DFT results

Calculations on oxygen-site nitrogen neighboring oxygen-site nitrogen (NO–NO) in bixbyite In2O3 (charge +3, spin 1/2, about C1 symmetry, nucleus: In with 5 O at 2.08 to 2.17 Å, 2.75 Å from the atom with the most spin) with DD-PBE0 on HSE06 geometries (remark: the isotropic part lacks core polarization) yield a ¹¹⁵In isotropic hyperfine constant of 22.1 MHz and an axial hyperfine parameter b for indium-115 (with A∥ = a + 2b) of 2.58 MHz.
Calculations on an indium monovacancy (VIn) in ZnGaInO4 [P2/m] (Ga and Zn ordered in rows, charge -2, spin 1/2, on the In site with 6 O at a mean 2.19 Å, about Cs symmetry, nucleus: In with 6 O at 2.09 to 2.26 Å, 2.23 Å from the atom with the most spin, mean of 2 alike) with PBEsol on HSE06 geometries (remark: the isotropic part lacks core polarization) yield a ¹¹⁵In isotropic hyperfine constant of -81.6 MHz and an axial hyperfine parameter b for indium-115 (with A∥ = a + 2b) of -1.72 MHz.